- BaMg4Ge3 [P4/mmm], r2SCAN structure: r2SCAN+SOC + Boltzmann transport with a constant mean free path (remark: not checked against measurements; its Fermi surface is small, so slight doping could change this greatly) transverse orbital magnetoresistance Δρ/ρ (averaged over three axes, with field times mean free path at 100 T nm) 3.9 %, transverse orbital magnetoresistance Δρ/ρ (averaged over three axes, with field times mean free path at 1000 T nm) 150 %, longitudinal orbital magnetoresistance Δρ/ρ (averaged over three axes, with field times mean free path at 100 T nm) 0.12 %, longitudinal orbital magnetoresistance Δρ/ρ (averaged over three axes, with field times mean free path at 1000 T nm) 0.93 %
- gaseous CFCl, name: chlorofluoromethylene: ωB97X-D3(BJ) zero-point energy 0.152 eV